First-principles data

r2SCAN predicts that La₅Al₂Sn (I4/mcm) has a density of states within about 0.4 eV of the Fermi level of 1.000 states/eV per atom.
HSE06 gives Fe substituting for Co in Sc3CoIn (P63/mmc) (1 in 6) a density of states within about 0.4 eV of the Fermi level of 0.596 states/eV per atom.
HSE06 gives AmSb (R-3m) a density of states within about 0.4 eV of the Fermi level of 0.783 states/eV per atom and a largest spin moment on one atom of 6.425 μB.
HSE06 gives the point defect Mn_Pt in NaPt₃O₄ (Pm3̄n) (site fraction 1/12) a density of states within about 0.4 eV of the Fermi level of 0.105 states/eV per atom, a spin polarisation near the Fermi level of 25.94 %, a net spin moment of the cell of 3.581 μB and a largest spin moment on one atom of 3.422 μB.